Calculated properties

- Cd-doped layered hexagonal ZnO (8.33% of cation sites, layers held flat), wz (0001) in-plane lattice, ε_∥ = -2%, 1 SQS, Zn44Cd4O48: HSE06 on r²SCAN+rVV10 geometries (remark: not checked against measurements) E_VBM − E_VBM(wurtzite film), aligned at the anions 0.03 eV, bottom of the conduction band relative to that in the wurtzite film after aligning at the anion sites 0.04 eV